{"compound": "NiGaSi2O6", "space_group": "R3, No. 146", "system": "ordered, space group R3, 46% unlike pairs", "method": "r²SCAN", "remark": "doubtful: a label or description may not fit the structure that was computed", "energy relative to the R3 order with 100% unlike pairs [meV/atom]": -142.3}
{"compound": "KScIn2Br6", "space_group": "R3, No. 146", "system": "ordered, space group R3, 80% unlike pairs", "method": "r²SCAN", "remark": "doubtful: a label or description may not fit the structure that was computed", "energy relative to the R3 order with 100% unlike pairs [meV/atom]": 1.032}